DFT results

| Compound | Space group | Case | Theory | Work function Φ [eV] | lab value |
|---|---|---|---|---|---|
| Cr4GaS8(111) surface | F-43m, No. 216 | outermost layer Ga, subsurface 4 S | DFT-r2SCAN | 6.26 | - |
| Co6ScGe6(10-11) surface | P-62m, No. 189 | outermost layer Ge, subsurface Co | DFT-r2SCAN | 4.76 | - |
| AgYSi(10-10) surface | P-62m, No. 189 | outermost layer half a layer of Ag, subsurface Si | DFT-r2SCAN | 4.06 | - |
| Fe5B2(010) surface | Cmmm, No. 65 | outermost layer Fe, subsurface Fe and Fe | DFT-r2SCAN | 3.73 | - |
| Co7Y2(10-11) surface | R-3m, No. 166 | outermost layer Y, subsurface Co | DFT-r2SCAN | 2.95 | - |
| In3Gd(100) surface | Pm-3m, No. 221 | outermost layer GdIn, subsurface 2 In | DFT-r2SCAN | 3.30 | - |
| modified-fluorite RuO2(110) surface | - | outermost layer O, subsurface Ru2O2 | DFT-r2SCAN | 5.00 | RuO2 (P42/mnm): work function 5 eV |
| Sc5In2Te2 | Cmce | (001) surface, ending in 2 Sc over In | DFT-r2SCAN | 3.13 | - |
| PtFe5(110) surface | Cmmm, No. 65 | outermost layer half a layer of Fe, subsurface Fe and Fe | DFT-r2SCAN | 3.96 | - |
| Sc3Si5(010) surface | Fdd2, No. 43 | outermost layer ScSi, subsurface Si | DFT-r2SCAN | 3.86 | - |
| ZnCa2Si3(001) surface | Fmmm, No. 69 | outermost layer half a layer of Ca, subsurface 2 Si | DFT-r2SCAN | 3.00 | - |
| PuS | R-3m | (01-12) surface, ending in PuS over PuS | DFT-r2SCAN | 2.32 | - |
| PdZrSb(100) surface | Pnma, No. 62 | outermost layer Zr, subsurface Pd | DFT-r2SCAN | 3.12 | - |
| Y4Ag2GaAl | R-3m | (10-11) surface, ending in half a plane of Al over Y | DFT-r2SCAN | 3.38 | - |
| MoTi2C3(010) surface | Pnma, No. 62 | outermost layer MoTi2C3, subsurface MoTi2C3 | DFT-r2SCAN | 3.91 | - |
| InNi2La2(110) surface | Pbam, No. 55 | outermost layer In, subsurface Ni | DFT-r2SCAN | 3.31 | - |